Task: estimate the r²SCAN result for monoclinic La₂Ru₂Ga₂C (100) [C2/m] (12.9 Å thick layer).
Answer: surface energy γ 1.72 J/m²

Task: estimate the r²SCAN result for tetragonal Ni₃CuAl₂ (110) [P4/mmm] (6.1 Å thick layer).
Answer: surface energy γ 1.77 J/m²